{"compound": "C", "space_group": "Fd-3m", "system": "Be on C's site, charge +1, spin 3/2, about Td symmetry", "method": "HSE06", "remark": "such values missed their lab check; not corrected for spin contamination; values under 150 MHz may be the supercell's", "axial ZFS DSS from the spin-spin interaction alone [MHz]": 0.00, "magnitude of the zero-field splitting parameter E (spin-spin contribution only) [MHz]": 0.00}